First-principles data

RPBE predicts that Ar segregant at the Σ3 (112)[1-10] STGB in bcc Mo (area per solute atom of 0.73 nm²) (remark: the same calculation in r2SCAN missed its lab check) has a segregation energy at the most stable site, relative to a substitutional site in bulk Mo (negative = favorable segregation) of -0.59 eV.